DFT results

sodium thiocarbonate (Na$_{2}$CS$_{3}$) [C2/c], Mg incorporated on the Na sublattice (Mg$_{Na}$), sublattice concentration 1/12 | PET-OMAD-S+D3(BJ) (machine-learned potential) | substitution energy E$_{sub}$ -0.20 eV
(100) Se1 Sr3 Te2 surface [Immm], 9.1 Å thick | DFT (PBEsol) | surface energy γ 0.66 J/m2